DFT results

According to transition-state theory on optB88-vdW//r2SCAN+rVV10, the reaction [C4H9O3P]H* + Ru(EtCp)2 → [C4H9O3P]Ru(EtCp)* + EtCpH (Ru(EtCp)2 = bis(ethylcyclopentadienyl)ruthenium) at a full inhibitor layer of butylphosphonic acid (bound by BuPO3H2 + OH* → PC4H10O3* + H2O; 0.7 per nm²) on methylated amorphous SiO2 (a model of SiOCH), with 2.8 Si-CH3 and 1.4 OH per nm² (1.45 nm² cell, gas at 10 Pa) (remark: not checked against measurements; one patch of a glass that a learned potential made; the slab may have a lower form; with estimated vibrations) has a k_B T² d ln k/dT for the reaction from the adsorbed state at 250 °C of 1.79 eV, a log10[k(250 °C)/s⁻¹] for the adsorbed precursor state reacting of -4.0, a decadic logarithm of the reverse reaction rate constant, k in s⁻¹, at 250 °C of 5.1, an activation energy from the local Arrhenius slope for gaseous product desorption at 250 °C of 1.38 eV, a base-10 logarithm of the product desorption rate constant in s⁻¹ at 250 °C of 6.0 and a log10 of the fraction of impinging molecules that react at 250 °C of -12.2.
According to transition-state theory on r2SCAN+rVV10, the reaction N-H* + HfCp(NMe2)3 → N-Hf(C5H5)(NMe2)2* + HNMe2 (HfCp(NMe2)3 = (cyclopentadienyl)tris(dimethylamido)hafnium) at a full inhibitor layer of hexafluoroacetylacetone (enol) (bound by Hhfac + NH2* → C5HO2F6* + NH3; 1.7 per nm²), less one molecule per cell, on a-Si3N4 slab terminated by NH2 (4.3 nm⁻²) and NH (4.3 nm⁻²) (1.16 nm² cell, gas at 10 Pa) (remark: not checked against measurements; its edge-sharing tetrahedra may be unusually reactive; one patch of a glass that a learned potential made; the slab has a lower form; with estimated vibrations) has a k_B T² d ln k/dT for the reaction from the adsorbed state at 250 °C of 0.62 eV, a log10 A (s⁻¹), reaction from the adsorbed state, 250 °C of 11.1, a log10[k(250 °C)/s⁻¹] for the adsorbed precursor state reacting of 5.1, a decadic logarithm of the reverse reaction rate constant, k in s⁻¹, at 250 °C of 8.8 and a log10 of the fraction of impinging molecules that react at 250 °C of -3.9.
At the transition-state theory on r2SCAN+rVV10 level, the reaction HfCp2Cl2 → C10H9Cl2Hf* + H* (by C-H scission; HfCp2Cl2 = dichlorobis(cyclopentadienyl)hafnium) at a full inhibitor layer of butanethiol (bound by BuSH → C4H9S* + ½ H2; 5.7 per nm²), less one molecule per cell, on clean Ru(0001) (1.57 nm² cell, gas at 10 Pa) (remark: not checked against measurements; an unconfirmed saddle; with estimated vibrations) shows a k_B T² d ln k/dT for the reaction from the adsorbed state at 250 °C of 1.26 eV, a log10 A (s⁻¹), reaction from the adsorbed state, 250 °C of 12.2, a log10[k(250 °C)/s⁻¹] for the adsorbed precursor state reacting of 0.1, a decadic logarithm of the reverse reaction rate constant, k in s⁻¹, at 250 °C of 9.1 and a log10 of the fraction of impinging molecules that react at 250 °C of -12.8.
At the transition-state theory on HSE06-D3(BJ)//r2SCAN+rVV10 level, the reaction [C2H3O2]* + MoOCl4 → Cl* + [C2H3O2]MoOCl3* at a full inhibitor layer of acetic acid (bound by AcOH + OH* → C2H3O2* + H2O; 5.4 per nm²) on amorphous Al2O3 with 7.2 OH per nm² (1.11 nm² cell, gas at 10 Pa) (remark: not checked against measurements; an unconfirmed saddle; one patch of a glass that a learned potential made; other bonds change too; the reference layer relaxed to a lower form; the slab has a lower form; with estimated vibrations) shows a k_B T² d ln k/dT for the reaction from the adsorbed state at 400 °C of 2.18 eV, a log10[k(400 °C)/s⁻¹] for the adsorbed precursor state reacting of -3.1, a decadic logarithm of the reverse reaction rate constant, k in s⁻¹, at 400 °C of 7.9 and a log10 of the forward rate per site in s⁻¹ at 400 °C, ignoring the reverse reaction of -9.4.
According to transition-state theory on r2SCAN+rVV10, the reaction C4H10O3P* + H2 → BuPO3H2 + H* at a full inhibitor layer of butylphosphonic acid (bound by BuPO3H2 + OH* → PC4H10O3* + H2O; 3.3 per nm²) on amorphous HfO2 with 6.7 OH per nm² (1.19 nm² cell, gas at 10 Pa) (remark: this method missed its lab check on layers' densities and losses; one patch of a glass that a learned potential made) has a k_B T² d ln k/dT for the reaction from the adsorbed state at 250 °C of 1.87 eV, a log10 A (s⁻¹), reaction from the adsorbed state, 250 °C of 8.5, a log10[k(250 °C)/s⁻¹] for the adsorbed precursor state reacting of -9.5 and a log10 of the fraction of impinging molecules that react at 250 °C of -31.3.
According to transition-state theory on r2SCAN+rVV10, the reaction SiPh(OMe)3 → C9H13O3Si* + H* (by C-H scission; SiPh(OMe)3 = trimethoxy(phenyl)silane) on bare W(110) (1.13 nm² cell, gas at 10 Pa) (remark: this method missed its lab check on sticking probabilities; crowded by its periodic images; with estimated vibrations) has a k_B T² d ln k/dT for the reaction from the adsorbed state at 250 °C of 0.85 eV, a log10 A (s⁻¹), reaction from the adsorbed state, 250 °C of 13.3, a log10[k(250 °C)/s⁻¹] for the adsorbed precursor state reacting of 5.2, a decadic logarithm of the reverse reaction rate constant, k in s⁻¹, at 250 °C of 3.5 and a log10 of the fraction of impinging molecules that react at 250 °C of 0.0.
According to transition-state theory on optB88-vdW//r2SCAN+rVV10, the reaction HfCl4 → HfCl3* + Cl* at a full inhibitor layer of butyl(dimethylamino)dimethylsilane (bound by SiMe2(nBu)(NMe2) → SiC8H20N* + ½ H2; 1.3 per nm²) on clean Cu(111) (1.48 nm² cell, gas at 10 Pa) (remark: not checked against measurements; from a constrained structure, not a true saddle; the top may be a constrained point on the way into the layer; with estimated vibrations) has a k_B T² d ln k/dT for the reaction from the adsorbed state at 250 °C of 0.07 eV, a log10[k(250 °C)/s⁻¹] for the adsorbed precursor state reacting of 11.4, a decadic logarithm of the reverse reaction rate constant, k in s⁻¹, at 250 °C of 11.8 and a log10 of the forward rate per site in s⁻¹ at 250 °C, ignoring the reverse reaction of 3.6.
According to transition-state theory on r2SCAN+rVV10, the reaction [C6H6N]* + Ru(EtCp)2 → EtCp* + [C6H6N]Ru(EtCp)* (Ru(EtCp)2 = bis(ethylcyclopentadienyl)ruthenium) at a full inhibitor layer of aniline (bound by aniline → C6H6N* + ½ H2; 4.5 per nm²), less one molecule per cell, on TiN (100), bare (1.78 nm² cell, gas at 10 Pa) (remark: not checked against measurements; a lower path may exist; from a constrained structure, not a true saddle; its electronic state is in doubt; with estimated vibrations) has a k_B T² d ln k/dT for the reaction from the adsorbed state at 250 °C of 4.88 eV, a log10 A (s⁻¹), reaction from the adsorbed state, 250 °C of 13.5 and a log10[k(250 °C)/s⁻¹] for the adsorbed precursor state reacting of -33.6.